rev-vdW-DF2 predicts that the (100) face of matlockite-type BaFCl (6.6 Å film) has a conduction band minimum below the vacuum level of 1.63 eV.
As measured, undoped CaSe (NaCl structure, Fm-3m) has a band gap of 3.85 eV (2 K, indirect, X-Gamma). LDA (VWN) predicts that Bi substituting for Ca in rock-salt CaSe (space group Fm-3m) (1 in 16) (remark: doubtful: the moment doesn't fit the electron count, so bands are partly filled on this k-mesh) has a calculated largest eigenvalue gap in the neighborhood of the Fermi level of 2.068 eV and a calculated E_LUMO − E_HOMO of 0.000 eV.
PBE predicts that ZrTi2TaVN5 (space group Imm2) has a DOS near EF (about ±0.4 eV) of 0.514 states/eV per atom, a spin polarization ratio near the Fermi energy of 10.79 % and a largest on-site spin moment of 1.017 Bohr magnetons.
LDA gives the (110) face of Heusler MnCo2Sb (8.4 Å film) (remark: doubtful: it includes the strain energy of another functional's geometry) a surface formation energy of 1.73 J m⁻².
PBEsol gives the (110) surface of Ta2GaAl (space group Pmmm) (7.0 Å film) an average distance from each atom to its closest neighbor of 2.751 Å, a slab thickness between the outermost nuclei of 5.052 Å and a shortest interatomic distance of 2.706 Å.
PBEsol gives O-site F (F_O) in rutile-type zirconia (1 in 16) a unit-cell parameter a of 4.878 Å, a lattice constant c of 3.247 Å, a ⟨dNN⟩ (dopant site, 3-fold coordination) of 2.278 Å and a change in average atomic volume of 1.118 %.
vdW-DF-cx gives the (100) face of potassium magnesium antimonide KMgSb (space group P4/nmm) (19.4 Å film) (remark: doubtful: it includes the strain energy of another functional's geometry) a surface formation energy of 0.59 J m⁻².
PBEsol predicts that the (110) face of SnGeTe2 (space group P4/mmm) (9.1 Å film) has a surface formation energy of 0.28 J m⁻².
PBEsol predicts that the (10-10) face of zirconium niobium nitride Zr2NbN3 (space group P-3m1) (11.0 Å film) has a surface formation energy of 2.67 J m⁻².
PBEsol predicts that the (110) face of tetragonal zircon bismuth vanadate (7.7 Å film) has an average distance from each atom to its closest neighbor of 1.817 Å, a slab thickness between the outermost nuclei of 7.024 Å and a shortest interatomic distance of 1.674 Å.
PBEsol predicts that Cs3CoF6 (space group Fm-3m) (remark: not the ground state) has a largest on-site spin moment of 3.174 Bohr magnetons.
r2SCAN+D3(BJ) predicts that an atomically thin sheet of indium gallium telluride InGaTe2 (space group P63mc) (2 layers) (remark: doubtful) has a valence band maximum below the vacuum level of 5.09 eV.